Simulation summary

Crystal; Case; Functional; Remark; Out-of-plane polarization in the film's middle as a share of the bulk's [%]
shorted FeCAP made of (001)-oriented Pca21 Hf₀.₅Zr₀.₅O₂ and (100)-oriented, oxygen-terminated RuO₂ electrodes; 8 cation planes thick, ordered alloy, rutile RuO2 strained to fit the film, abrupt single-domain model, polarization counted from cubic fluorite, with 1 O removed for each outermost cation at its top interface, polarized away from the top interface; r2SCAN+rVV10; "not checked against measurements; an electrode reconstructed"; 94